DFT results

crystal	space group	system	theory	result
orthorhombic MnNb₇S₁₆	Pmma	-	r2SCAN+rVV10	formation enthalpy -1.1 eV per atom
tetragonal ordered Sr₀.₅Ca₀.₅O₂	I4₁/amd	-	HSE06 hybrid DFT	calculated bandgap energy 4.8 eV
NaZrPd6	P4/mmm	(201) surface	r2SCAN meta-GGA	surface energy 1.3 J/m^2
Cd9(OH)2I2Cl4F10	P-3m1	-	HSE06+D3	calculated smallest direct gap 2.10 eV; theoretical density 5.51 g cm⁻³
orthorhombic Mg₆ScHf₅N₁₂	F222	-	r2SCAN meta-GGA	formation enthalpy -1.6 eV per atom
orthorhombic K₂Sn₂O₃	Pnma	-	HSE06 hybrid DFT	calculated smallest direct gap 3.42 eV; calculated E_g^SOC 3.42 eV
rhombohedral NaScTe₂	R3̄m	-	r2SCAN+rVV10	bulk modulus B_0 37 GPa
monoclinic YAlB₂O₆	C2/c	-	r2SCAN meta-GGA	net magnetization 0.0 μB/atom
trigonal Cu₂Zn₃SiS₆	P31m	(101̄0)-oriented surface, slab: large	the study of adsorption in HSE06+D4 (starting from r2SCAN's structures)	energy of adsorption of CO from the D4-corrected HSE06 hybrid functional -0.61 eV
Li2NiZnSb2	F-43m	-	r2SCAN meta-GGA	net magnetization 0.0 μB/atom
YPaO4	Fd-3m	ion: Cu, by: interstitial, directions: 1	SCAN (on a learned potential's structures, which DFT didn't relax again where its forces were small, with any size correction from that potential's own relaxations)	interstitial Cu migration barrier along the lowest-energy path 2.60 eV
tetragonal PtGe₂O₆	P4₂/mnm	-	r2SCAN meta-GGA	bulk modulus B_0 258 GPa